Calculated properties

orthorhombic IrV2WO8 (Imm2, orthorhombic); HISS; net moment 0.2 μB/atom
tetragonal GaRhLa (P4/nmm, tetragonal), (1 0 0) surface plane, 8.6 Å thick; r2SCAN; surface energy 1.0 J/m2